First-principles data

Ta3GaB4 (space group P-6m2) by PBEsol => electrical resistivity of a square nanowire 8 nm wide at 300 K 16.2 micro-ohm cm